| compound | symmetry | functional | E_onset (direct absorption, α = 1/μm) [eV] | computed optical absorption onset relative to Eg [eV] | E_onset (direct absorption, α = 10/μm) [eV] | direct absorption coefficient at 589 nm [per μm] | photovoltaic efficiency limit of a 0.5 μm film from direct optical transitions [%] |
|---|---|---|---|---|---|---|---|
| indium vanadate-III | - | r²SCAN shifted to the HSE06 gap | 4.97 | 0.26 | 5.10 | 0.00 | 0.0 |
| C7H16B9N | Cc | r²SCAN+rVV10 shifted to the HSE06 gap | 3.47 | 0.01 | 3.51 | 0.00 | 1.0 |
| MgFeSiO4 | Pnma | r²SCAN+U shifted to the HSE06 gap | 5.30 | 1.76 | 5.98 | 0.00 | 0.0 |
| C₁₃H₁₂N₂O₂ | P1̄, No. 2 | r²SCAN+rVV10 shifted to the HSE06 gap | 3.58 | 0.07 | 4.02 | 0.00 | 0.9 |
| CsMnCl₃·2H₂O | Pcca, No. 54 | r²SCAN+U shifted to the HSE06 gap | 5.85 | 0.31 | 5.96 | 0.00 | 0.0 |
| CeLi₂Na₂O₄ | C2/m, No. 12 | r²SCAN shifted to the HSE06 gap | 4.64 | 0.31 | 4.98 | 0.00 | 0.0 |
| Cl₆MgSbTl | P312, No. 149 | r²SCAN+rVV10 shifted to the HSE06 gap | 3.95 | 0.10 | 4.10 | 0.00 | 0.0 |
| KLaSiSe4 | P21 | r²SCAN+rVV10 shifted to the HSE06 gap | 3.33 | 0.34 | 3.77 | 0.00 | 2.2 |